Relaxed structures from a DFT study of SiH2Cl2 adsorbed on Ni-terminated δ-Ni2Si(100) (axes b < a < c) precovered with 22.9 Ni per nm²

They can include metastable forms and reference structures, such as a clean host or a free molecule. Learned potentials proposed many of the starting structures, and made any amorphous part.

A slab (Cl2H2Ni72Si25, net moment 10 μB), relaxed in rev-vdW-DF2 with the first 32 atoms held:
101
Lattice="10.2355 0 0 -0.551 10.2207 0 0 0 27.5" pbc="T T F"
Ni 0.311 1.679 6
Ni 7.85 4.234 6
Ni 5.154 6.789 6
Ni 2.457 9.344 6
Ni 4.737 0.949 6.646
Ni 2.041 3.504 6.646
Ni 9.58 6.059 6.646
Ni 6.883 8.614 6.646
Si 9.008 0.055 6.872
Si 6.311 2.61 6.872
Si 3.615 5.165 6.872
Si 0.918 7.72 6.872
Si 2.542 1.332 7.232
Si -0.155 3.887 7.232
Si 7.384 6.443 7.232
Si 4.687 8.998 7.232
Ni 8.507 2.226 7.459
Ni 5.81 4.782 7.459
Ni 3.114 7.337 7.459
Ni 0.417 9.892 7.459
Ni 6.777 0.401 8.104
Ni 4.081 2.956 8.104
Ni 1.384 5.511 8.104
Ni 8.923 8.067 8.104
Ni 0.762 2.154 8.508
Ni 8.3 4.709 8.508
Ni 5.604 7.264 8.508
Ni 2.907 9.819 8.508
Ni 9.268 0.329 9.154
Ni 6.571 2.884 9.154
Ni 3.874 5.439 9.154
Ni 1.178 7.994 9.154
Si 4.981 1.206 9.363
Si 2.285 3.761 9.362
Si 9.823 6.317 9.363
Si 7.126 8.871 9.362
Si 8.766 2.498 9.743
Si 6.067 5.051 9.746
Si 3.369 7.608 9.746
Si 0.674 10.165 9.743
Ni 2.789 1.594 10.021
Ni 0.093 4.148 10.021
Ni 7.63 6.702 10.023
Ni 4.933 9.258 10.023
Ni 7.22 0.87 10.544
Ni 9.367 8.534 10.544
Ni 4.521 3.42 10.552
Ni 1.823 5.976 10.552
Ni 0.345 1.714 10.977
Ni 7.884 4.265 10.975
Ni 5.184 6.821 10.971
Ni 2.486 9.38 10.975
Ni 4.728 0.94 11.645
Ni 2.037 3.5 11.646
Ni 9.572 6.049 11.645
Ni 6.869 8.6 11.643
Si 9.01 0.057 11.864
Si 6.317 2.613 11.873
Si 3.619 5.17 11.871
Si 0.921 7.726 11.873
Ni 8.543 2.261 12.326
Ni 5.846 4.817 12.317
Ni 3.148 7.374 12.317
Ni 0.45 9.93 12.326
Si 2.598 1.394 12.436
Si -0.096 3.947 12.436
Si 7.441 6.5 12.455
Si 4.742 9.058 12.455
Ni 6.882 0.505 12.955
Ni 4.199 3.071 12.995
Ni 1.492 5.635 12.995
Ni 9.021 8.177 12.955
Ni 0.578 1.96 13.489
Ni 8.117 4.514 13.487
Ni 5.42 7.07 13.483
Ni 2.723 9.626 13.487
Ni 9.19 0.247 14.123
Ni 6.494 2.792 14.126
Ni 3.788 5.348 14.115
Ni 1.091 7.912 14.126
Ni 4.904 1.098 14.275
Ni 2.189 3.66 14.254
Ni 9.719 6.233 14.275
Ni 7.038 8.778 14.28
Ni 2.712 1.497 14.73
Ni 0 4.066 14.73
Ni 8.691 2.417 14.795
Ni 5.986 4.964 14.765
Ni 7.532 6.611 14.769
Ni 3.287 7.522 14.765
Ni 4.847 9.154 14.769
Ni 0.597 10.086 14.795
Ni 7.071 0.703 15.278
Ni 4.356 3.253 15.336
Ni 1.665 5.803 15.336
Ni 9.209 8.376 15.278
H 1.427 2.857 17.314
Cl 4.293 3.402 17.645
Cl 1.818 5.747 17.645
Si 2.287 3.763 18.105
H 2.192 3.664 19.583

A slab (Cl2H2Ni72Si25, net moment 8.7 μB), relaxed in rev-vdW-DF2 with the first 32 atoms held:
101
Lattice="10.2355 0 0 -0.551 10.2207 0 0 0 27.5" pbc="T T F"
Ni 0.311 1.679 6
Ni 7.85 4.234 6
Ni 5.154 6.789 6
Ni 2.457 9.344 6
Ni 4.737 0.949 6.646
Ni 2.041 3.504 6.646
Ni 9.58 6.059 6.646
Ni 6.883 8.614 6.646
Si 9.008 0.055 6.872
Si 6.311 2.61 6.872
Si 3.615 5.165 6.872
Si 0.918 7.72 6.872
Si 2.542 1.332 7.232
Si -0.155 3.887 7.232
Si 7.384 6.443 7.232
Si 4.687 8.998 7.232
Ni 8.507 2.226 7.459
Ni 5.81 4.782 7.459
Ni 3.114 7.337 7.459
Ni 0.417 9.892 7.459
Ni 6.777 0.401 8.104
Ni 4.081 2.956 8.104
Ni 1.384 5.511 8.104
Ni 8.923 8.067 8.104
Ni 0.762 2.154 8.508
Ni 8.3 4.709 8.508
Ni 5.604 7.264 8.508
Ni 2.907 9.819 8.508
Ni 9.268 0.329 9.154
Ni 6.571 2.884 9.154
Ni 3.874 5.439 9.154
Ni 1.178 7.994 9.154
Si 4.987 1.198 9.368
Si 2.277 3.764 9.363
Si 9.832 6.312 9.367
Si 7.122 8.88 9.368
Si 6.074 5.068 9.694
Si 0.677 10.163 9.729
Si 8.76 2.503 9.76
Si 3.379 7.604 9.76
Ni 2.8 1.601 10.011
Ni 7.644 6.718 10.002
Ni 0.078 4.137 10.058
Ni 4.926 9.242 10.059
Ni 7.215 0.861 10.546
Ni 4.547 3.454 10.534
Ni 1.832 5.974 10.538
Ni 9.369 8.542 10.559
Ni 0.366 1.679 10.973
Ni 7.803 4.309 10.984
Ni 5.225 6.755 10.999
Ni 2.461 9.392 10.977
Ni 4.739 0.921 11.646
Ni 2.019 3.498 11.643
Ni 9.575 6.029 11.648
Ni 6.861 8.618 11.652
Si 9.01 0.062 11.894
Si 6.302 2.63 11.863
Si 3.634 5.156 11.886
Si 0.923 7.717 11.872
Ni 8.558 2.302 12.241
Ni 3.183 7.391 12.276
Si 2.566 1.352 12.401
Si 7.402 6.47 12.369
Ni 0.427 9.893 12.375
Si -0.069 3.967 12.538
Si 4.775 9.084 12.532
Ni 5.817 4.794 12.572
Ni 4.126 3.005 12.915
Ni 1.528 5.652 12.949
Ni 6.924 0.567 13
Ni 8.988 8.127 12.968
Ni 0.559 1.937 13.489
Ni 8.121 4.508 13.495
Ni 5.413 7.072 13.529
Ni 2.711 9.601 13.493
Ni 9.189 0.208 14.148
Ni 6.419 2.819 14.099
Ni 3.837 5.319 14.137
Ni 1.085 7.894 14.132
Ni 4.876 1.074 14.24
Ni 2.135 3.65 14.241
Ni 9.764 6.179 14.27
Ni 7.006 8.799 14.29
Ni 7.558 6.621 14.645
Ni 2.679 1.473 14.705
Ni 8.636 2.381 14.68
Ni -0.049 4.014 14.843
Ni 3.281 7.505 14.751
Ni 4.824 9.149 14.832
Ni 0.588 10.053 14.833
Ni 6.039 4.961 15.098
Ni 4.31 3.205 15.287
Ni 1.686 5.794 15.294
Ni 9.196 8.334 15.279
Ni 7.036 0.734 15.367
H 3.016 4.466 15.458
Si 5.484 3.238 17.087
Cl 6.882 4.917 17.252
Cl 6.814 1.536 17.484
H 4.88 3.337 18.455

A slab (Cl2H2Ni72Si25, net moment 10 μB), relaxed in rev-vdW-DF2 with the first 32 atoms held:
101
Lattice="10.2355 0 0 -0.551 10.2207 0 0 0 27.5" pbc="T T F"
Ni 0.311 1.679 6
Ni 7.85 4.234 6
Ni 5.154 6.789 6
Ni 2.457 9.344 6
Ni 4.737 0.949 6.646
Ni 2.041 3.504 6.646
Ni 9.58 6.059 6.646
Ni 6.883 8.614 6.646
Si 9.008 0.055 6.872
Si 6.311 2.61 6.872
Si 3.615 5.165 6.872
Si 0.918 7.72 6.872
Si 2.542 1.332 7.232
Si -0.155 3.887 7.232
Si 7.384 6.443 7.232
Si 4.687 8.998 7.232
Ni 8.507 2.226 7.459
Ni 5.81 4.782 7.459
Ni 3.114 7.337 7.459
Ni 0.417 9.892 7.459
Ni 6.777 0.401 8.104
Ni 4.081 2.956 8.104
Ni 1.384 5.511 8.104
Ni 8.923 8.067 8.104
Ni 0.762 2.154 8.508
Ni 8.3 4.709 8.508
Ni 5.604 7.264 8.508
Ni 2.907 9.819 8.508
Ni 9.268 0.329 9.154
Ni 6.571 2.884 9.154
Ni 3.874 5.439 9.154
Ni 1.178 7.994 9.154
Si 4.981 1.206 9.364
Si 2.284 3.761 9.363
Si 9.823 6.316 9.363
Si 7.126 8.871 9.363
Si 8.765 2.496 9.746
Si 6.065 5.054 9.746
Si 3.371 7.61 9.743
Si 0.676 10.163 9.743
Ni 2.789 1.592 10.024
Ni 0.093 4.147 10.023
Ni 7.63 6.704 10.023
Ni 4.934 9.259 10.024
Ni 1.829 5.979 10.545
Ni 9.366 8.536 10.545
Ni 7.218 0.863 10.551
Ni 4.518 3.421 10.55
Ni 0.347 1.709 10.974
Ni 7.884 4.269 10.968
Ni 5.182 6.827 10.974
Ni 2.49 9.379 10.977
Ni 4.733 0.944 11.649
Ni 2.035 3.494 11.647
Ni 9.567 6.045 11.644
Ni 6.873 8.608 11.647
Si 9.015 0.058 11.872
Si 6.316 2.615 11.861
Si 3.618 5.172 11.872
Si 0.921 7.723 11.864
Ni 8.543 2.264 12.308
Ni 5.846 4.82 12.307
Ni 3.146 7.376 12.329
Ni 0.455 9.927 12.329
Si 2.603 1.395 12.446
Si 4.746 9.062 12.445
Si -0.096 3.944 12.453
Si 7.438 6.504 12.454
Ni 6.898 0.518 12.995
Ni 4.192 3.084 12.995
Ni 1.482 5.621 12.956
Ni 9.027 8.171 12.956
Ni 0.58 1.959 13.486
Ni 8.12 4.518 13.481
Ni 5.419 7.072 13.486
Ni 2.724 9.627 13.489
Ni 9.19 0.236 14.125
Ni 6.488 2.796 14.104
Ni 3.786 5.357 14.126
Ni 1.1 7.912 14.121
Ni 4.888 1.108 14.256
Ni 2.183 3.675 14.276
Ni 9.734 6.223 14.284
Ni 7.046 8.765 14.277
Ni 2.701 1.508 14.742
Ni 4.854 9.167 14.742
Ni 8.686 2.411 14.752
Ni -0.004 4.056 14.767
Ni 5.985 4.97 14.751
Ni 7.544 6.602 14.768
Ni 3.293 7.531 14.796
Ni 0.601 10.082 14.795
Ni 7.055 0.703 15.336
Ni 4.367 3.25 15.336
Ni 1.67 5.819 15.279
Ni 9.215 8.369 15.279
H 7.394 3.75 17.164
Cl 7.021 0.879 17.645
Cl 4.547 3.225 17.646
Si 6.572 2.883 18.038
H 6.728 3.047 19.504

A slab (Cl2H2Ni72Si25, net moment 10 μB), relaxed in rev-vdW-DF2 with the first 32 atoms held:
101
Lattice="10.2355 0 0 -0.551 10.2207 0 0 0 27.5" pbc="T T F"
Ni 0.311 1.679 6
Ni 7.85 4.234 6
Ni 5.154 6.789 6
Ni 2.457 9.344 6
Ni 4.737 0.949 6.646
Ni 2.041 3.504 6.646
Ni 9.58 6.059 6.646
Ni 6.883 8.614 6.646
Si 9.008 0.055 6.872
Si 6.311 2.61 6.872
Si 3.615 5.165 6.872
Si 0.918 7.72 6.872
Si 2.542 1.332 7.232
Si -0.155 3.887 7.232
Si 7.384 6.443 7.232
Si 4.687 8.998 7.232
Ni 8.507 2.226 7.459
Ni 5.81 4.782 7.459
Ni 3.114 7.337 7.459
Ni 0.417 9.892 7.459
Ni 6.777 0.401 8.104
Ni 4.081 2.956 8.104
Ni 1.384 5.511 8.104
Ni 8.923 8.067 8.104
Ni 0.762 2.154 8.508
Ni 8.3 4.709 8.508
Ni 5.604 7.264 8.508
Ni 2.907 9.819 8.508
Ni 9.268 0.329 9.154
Ni 6.571 2.884 9.154
Ni 3.874 5.439 9.154
Ni 1.178 7.994 9.154
Si 4.981 1.206 9.363
Si 2.284 3.761 9.362
Si 9.824 6.316 9.362
Si 7.127 8.872 9.362
Si 8.762 2.498 9.747
Si 6.068 5.055 9.742
Si 3.373 7.609 9.743
Si 0.674 10.162 9.746
Ni 2.789 1.592 10.023
Ni 0.091 4.147 10.024
Ni 7.632 6.704 10.02
Ni 4.935 9.259 10.021
Ni 4.526 3.424 10.545
Ni 1.827 5.98 10.544
Ni 7.217 0.866 10.552
Ni 9.363 8.531 10.552
Ni 0.343 1.71 10.971
Ni 7.879 4.271 10.975
Ni 5.188 6.824 10.977
Ni 2.491 9.376 10.975
Ni 4.731 0.94 11.645
Ni 2.027 3.49 11.643
Ni 9.571 6.051 11.645
Ni 6.88 8.611 11.645
Si 9.013 0.06 11.871
Si 6.315 2.616 11.873
Si 3.618 5.168 11.864
Si 0.924 7.724 11.872
Ni 8.542 2.265 12.315
Ni 5.843 4.82 12.328
Ni 3.151 7.373 12.325
Ni 0.453 9.928 12.318
Si 7.441 6.504 12.434
Si 4.747 9.059 12.437
Si 2.599 1.39 12.453
Si -0.099 3.949 12.457
Ni 6.887 0.527 12.995
Ni 4.179 3.067 12.955
Ni 1.491 5.617 12.954
Ni 9.041 8.181 12.995
Ni 0.58 1.962 13.483
Ni 8.117 4.517 13.487
Ni 5.422 7.072 13.489
Ni 2.726 9.627 13.487
Ni 9.184 0.239 14.115
Ni 6.485 2.804 14.126
Ni 3.799 5.358 14.122
Ni 1.102 7.905 14.125
Ni 4.88 1.124 14.276
Ni 2.197 3.67 14.28
Ni 9.749 6.209 14.275
Ni 7.033 8.772 14.254
Ni 7.557 6.609 14.728
Ni 4.845 9.178 14.731
Ni 2.692 1.503 14.766
Ni 8.681 2.412 14.764
Ni 0.006 4.045 14.771
Ni 5.993 4.978 14.796
Ni 3.299 7.529 14.794
Ni 0.595 10.077 14.767
Ni 7.061 0.694 15.337
Ni 4.368 3.268 15.278
Ni 1.68 5.816 15.278
Ni 9.202 8.364 15.336
H 6.278 7.966 17.312
Cl 7.217 0.637 17.646
Cl 9.143 8.516 17.645
Si 7.136 8.873 18.104
H 7.04 8.772 19.581

A slab (Cl2H2Ni72Si25, net moment 10 μB), relaxed in rev-vdW-DF2 with the first 32 atoms held:
101
Lattice="10.2355 0 0 -0.551 10.2207 0 0 0 27.5" pbc="T T F"
Ni 0.311 1.679 6
Ni 7.85 4.234 6
Ni 5.154 6.789 6
Ni 2.457 9.344 6
Ni 4.737 0.949 6.646
Ni 2.041 3.504 6.646
Ni 9.58 6.059 6.646
Ni 6.883 8.614 6.646
Si 9.008 0.055 6.872
Si 6.311 2.61 6.872
Si 3.615 5.165 6.872
Si 0.918 7.72 6.872
Si 2.542 1.332 7.232
Si -0.155 3.887 7.232
Si 7.384 6.443 7.232
Si 4.687 8.998 7.232
Ni 8.507 2.226 7.459
Ni 5.81 4.782 7.459
Ni 3.114 7.337 7.459
Ni 0.417 9.892 7.459
Ni 6.777 0.401 8.104
Ni 4.081 2.956 8.104
Ni 1.384 5.511 8.104
Ni 8.923 8.067 8.104
Ni 0.762 2.154 8.508
Ni 8.3 4.709 8.508
Ni 5.604 7.264 8.508
Ni 2.907 9.819 8.508
Ni 9.268 0.329 9.154
Ni 6.571 2.884 9.154
Ni 3.874 5.439 9.154
Ni 1.178 7.994 9.154
Si 4.981 1.206 9.364
Si 2.285 3.761 9.363
Si 9.823 6.316 9.363
Si 7.126 8.871 9.363
Si 8.765 2.496 9.746
Si 6.065 5.054 9.746
Si 3.371 7.61 9.742
Si 0.676 10.163 9.743
Ni 2.789 1.592 10.024
Ni 0.093 4.147 10.023
Ni 7.63 6.704 10.023
Ni 4.934 9.259 10.024
Ni 1.829 5.979 10.545
Ni 9.366 8.536 10.545
Ni 7.218 0.863 10.55
Ni 4.518 3.421 10.551
Ni 0.348 1.709 10.974
Ni 7.884 4.269 10.968
Ni 5.182 6.827 10.974
Ni 2.49 9.379 10.977
Ni 4.733 0.944 11.649
Ni 2.035 3.494 11.647
Ni 9.567 6.046 11.644
Ni 6.873 8.607 11.646
Si 9.015 0.058 11.872
Si 6.317 2.615 11.861
Si 3.618 5.172 11.873
Si 0.921 7.723 11.864
Ni 8.543 2.264 12.308
Ni 5.846 4.82 12.307
Ni 3.146 7.376 12.33
Ni 0.455 9.927 12.329
Si 2.604 1.395 12.446
Si 4.746 9.062 12.445
Si -0.096 3.945 12.453
Si 7.439 6.504 12.454
Ni 6.899 0.519 12.994
Ni 4.192 3.084 12.995
Ni 1.482 5.621 12.956
Ni 9.028 8.171 12.956
Ni 0.581 1.959 13.486
Ni 8.12 4.518 13.481
Ni 5.419 7.072 13.486
Ni 2.725 9.627 13.49
Ni 9.192 0.236 14.125
Ni 6.489 2.797 14.104
Ni 3.786 5.358 14.126
Ni 1.1 7.912 14.121
Ni 4.889 1.108 14.257
Ni 2.185 3.675 14.277
Ni 9.735 6.223 14.285
Ni 7.047 8.766 14.276
Ni 2.703 1.509 14.743
Ni 4.855 9.167 14.741
Ni 8.687 2.411 14.752
Ni -0.003 4.056 14.766
Ni 5.985 4.971 14.751
Ni 7.544 6.603 14.767
Ni 3.294 7.532 14.796
Ni 0.602 10.083 14.796
Ni 7.056 0.703 15.336
Ni 4.37 3.251 15.337
Ni 1.671 5.82 15.279
Ni 9.216 8.37 15.279
H 7.408 3.744 17.159
Cl 7.022 0.875 17.645
Cl 4.559 3.231 17.645
Si 6.583 2.882 18.035
H 6.743 3.049 19.5
